formula, symmetry, theory, result
tetragonal Co2HfSiB, "I4mm, No. 107", DFT (r2SCAN), mean net atomic charge of Hf from Bader analysis 1.80 e; mean net atomic charge of Co from Bader analysis -0.49 e; mean net atomic charge of Si from Bader analysis 0.00 e; mean net atomic charge of B from Bader analysis -0.82 e
rhombohedral Al3Sc2Ge, "R-3m, No. 166", DFT (r2SCAN), mean net atomic charge of Sc from Bader analysis 1.33 e; mean net atomic charge of Al from Bader analysis -0.13 e; mean net atomic charge of Ge from Bader analysis -2.28 e
orthorhombic K3RbP2O7, "C222_1, No. 20", DFT (r2SCAN), mean net atomic charge of Rb from Bader analysis 0.88 e; mean net atomic charge of K from Bader analysis 0.87 e; mean net atomic charge of P from Bader analysis 3.84 e; mean net atomic charge of O from Bader analysis -1.60 e
orthorhombic Sn3CaBa3, "Cmcm, No. 63", DFT (r2SCAN), mean net atomic charge of Ba from Bader analysis 1.17 e; mean net atomic charge of Ca from Bader analysis 1.28 e; mean net atomic charge of Sn from Bader analysis -1.60 e